Simulation summary

* Y₂In₅ScN₈ [Pm]: r2SCAN meta-GGA (remark: doubtful) directionally averaged hole effective mass (harmonic mean) 0.607 m_e
* InBr₃ (indium tribromide) [C2/m], two-dimensional crystal, 1 layer: r2SCAN+D3(BJ) (remark: doubtful) conduction-band effective mass 0.68 m_e
* AlGa₂P₃ [P3m1]: HSE06@PBE calculated minimum vertical band gap 2.618 eV
* WN₂ (tungsten dinitride) [P6̄m2], (112̄0) face, 7.2 Å film: DFT-LDA (remark: doubtful: it includes the strain energy of another functional's geometry) specific surface energy 3.98 J m⁻²
* GeSiN₂O(010) slab [Cc], 5.6 Å film: DFT-LDA ionization energy 6.55 eV
* AlInScBP₄ [Cm]: PET-OMat-S (machine-learned potential) (remark: doubtful: the cell and its end members may not have kept one structure) ΔH_mix relative to In₂AlBP₄ (Cm) and Sc₂AlBP₄ (Cm) 5.886 meV/atom
* Cr₂C (dichromium carbide) [P3̄m1], (101̄0) face, 4.9 Å film: DFT (PBE) (remark: doubtful) calculated Eg 0.00 eV
* Al₂Zn₃Pt₃ [Pm], Sn incorporated on the Al sublattice (Sn(Al)) (12-fold site), 1 in 8: r2SCAN meta-GGA unit-cell parameter a 5.351 Å, cell parameter along the b axis 4.131 Å, length of lattice vector c 5.356 Å, ⟨d⟩ from the doped site to its 12 NNs 2.848 Å, change in cell volume per atom 2.125 %
* SnGe₃AsS₂Cl [Pm], two-dimensional crystal, 2 layers: rev-vdW-DF2 average nearest-neighbour interatomic distance 2.496 Å, vertical distance between the top and bottom atoms 18.69 Å, mean interlayer spacing ⟨d⟩ 10.70 Å
* Mo4SSe3Te4 [P3m1], neutral Mo-on-Se antisite (site 3 of 3), 48-atom cell: rVV10 calculated highest occupied to lowest unoccupied eigenvalue gap 0.000 eV
* TiSiGe [P2/c], neutral Ti-on-Si antisite defect (Ti(Si)), 24-atom cell, from the pure elements: DFT (PBEsol) defect formation enthalpy ΔHf 0.85 eV
* NiCo₅Pt₈Fe₂ [I4̄2m]: EAM (force field) Hill shear modulus 63.00 GPa, Young's modulus (Voigt–Reuss–Hill average) 172.6 GPa, highest Γ-point phonon frequency of the simulation cell 259.7 cm⁻¹, ΔH_mix relative to FePt₄Ni₃ (P4̄m2) and FePt₄Co₃ (P4̄m2) -0.351 meV/atom, isotropic Poisson ratio (VRH) 0.370, longitudinal wave velocity of the polycrystalline aggregate 4.312 km s⁻¹
* As₂Se₃ (diarsenic triselenide), neutral Se-on-As antisite defect (Se(As)) (6-fold site) in a sheet, 30-atom cell: r2SCAN meta-GGA WF 4.20 eV
* Fe₂BaPAs [I4mm]: PET-OMat-S (machine-learned potential) c44 39.83 GPa, isotropic Poisson ratio (VRH) 0.264, longitudinal wave velocity of the polycrystalline aggregate 4.741 km s⁻¹, polycrystalline shear wave velocity 2.684 km s⁻¹, Debye temperature from elastic constants 331.9 K
* NbTi₂N₃ [P3̄m1]: DFT (PBEsol) softest optical mode frequency at q = 0 (negative if unstable) 167.6 cm⁻¹
* NiNbSi [F4̄3m], neutral Ni-on-Nb antisite defect (Ni(Nb)), 24-atom cell: DFT (PBEsol) mean radial displacement of the defect's first coordination shell (positive outward) 0.065 Å, maximum displacement of a host atom from its unrelaxed position 0.127 Å
* BiSbSeTe₂ [P2/m], two-dimensional crystal, 1 layer: PBE+D3(BJ) cleavage energy Ecl 0.44 J m⁻²
* Ge (germanium) [Cmcm]: HSE06 hybrid DFT (remark: doubtful: the step to a band edge, which was taken from another method's bands, may not hold here) calculated Eg 0.00 eV
* CoNiSi4 [R-3m], (11-20) surface, 7.5 Å film: WC (remark: doubtful: it includes the strain energy of another functional's geometry) specific surface energy 1.70 J m⁻²
* ordered Bi₂S₁.₅Te₁.₅, As incorporated on the S sublattice (As(S)) (3-fold site) in a sheet, 1 in 6: r2SCAN meta-GGA (remark: doubtful) total spin moment ms of the cell 1 Bohr magnetons
* ordered Si₀.₅Ge₀.₅ [P3m1]: DFT (PBEsol) unit-cell parameter a 3.912 Å, length of lattice vector c 19.40 Å
* ordered In₀.₅Ga₀.₅Se [Cm], two-dimensional crystal, 1 layer: PBE+D3(BJ) ionization energy 5.82 eV
* InAlSc₄N₆ [C2/m]: DFT (PBEsol) mean atomic volume 11.0 Å³ per atom
* Sb₈Se₅STe₆ [P1], two-dimensional crystal, 2 layers: PBE+D3(BJ) (remark: doubtful) cleavage energy Ecl 0.39 J m⁻²
* Al₄Ba [I4/mmm], neutral interstitial Al (Alᵢ), 25-atom cell: DFT (PBEsol) N(E) within ~0.4 eV of EF 0.360 states/eV per atom
* In6Sb3PAs2 [P3m1]: PET-OMAD-S+D3(BJ) (machine-learned potential) c44 19.05 GPa, highest Γ-point phonon frequency of the simulation cell 310.4 cm⁻¹
* Bi4O4IBr3 [Pm]: SevenNet-0 (machine-learned potential) Debye temperature from elastic constants 126.5 K
* NiPdCoFe₃ [P4mm]: vdW-DF2 N(E) within ~0.4 eV of EF 0.879 states/eV per atom, electron spin polarization in an energy window around EF -63.05 %, maximum local spin moment 2.924 Bohr magnetons
* ordered NiGe₀.₅Si₀.₅(010) slab [Pmc2₁], 11.3 Å film: DFT (PBEsol) average nearest-neighbour interatomic distance 2.282 Å, slab thickness d between the centres of the outermost atoms 9.871 Å, smallest interatomic separation 2.214 Å
* Si₂N₂O (disilicon dinitride oxide) [Cmc2₁], C incorporated on the N sublattice (C(N)), 1 in 12: MACE-MPA-0+D3(BJ) (machine-learned potential) substitutional energy 2.97 eV
* GaSb (gallium(III) antimonide), film with its surfaces parallel to the (110) planes, about 11 Å thick: HSE06@PBE E_vac − E_CBM 3.83 eV
* MnP-type tungsten monophosphide(100) slab, 11.4 Å film: DFT (PBEsol) average nearest-neighbour interatomic distance 2.442 Å, slab thickness d between the centres of the outermost atoms 10.25 Å, smallest interatomic separation 2.409 Å